Calculated properties

* NHN adsorbed on the Ru (0001) facet: optB88-vdW//rev-vdW-DF2 (remark: the same calculation in rev-vdW-DF2 missed its lab check) E_f (vs. NH₃(g), H₂(g)) 1.10 eV
* H(ads) on Mo(110) with an existing NH coverage of 12.5 nm⁻², 1.12 nm² cell: optB88-vdW//rev-vdW-DF2 (remark: the same calculation in rev-vdW-DF2 missed its lab check on clean surfaces) ΔE_form, H₂(g) reference -0.35 eV, E_ads − E_ads(clean surface), positive if weaker 0.32 eV